Simulation summary

According to optB86b-vdW on r2SCAN geometries, Bi on Si's site in WSi2 (space group I4/mmm) (remark: not checked against measurements; may not be converged with the cell's size) has a heat of solution of bismuth (references: bulk Bi and bulk Si) of 4.34 eV.

According to PBEsol on r2SCAN geometries, a rhenium dopant on a rhodium site in orthorhombic RhSi (space group Pnma, No. 62) (rich limits set by the pure elements or spontaneous vacancies, ignoring other compounds) (remark: not checked against measurements) has a dissolution energy of Re from bulk Re (Rh-rich) of 1.61 eV and a dissolution energy of Re from bulk Re (Si-rich) of -0.16 eV.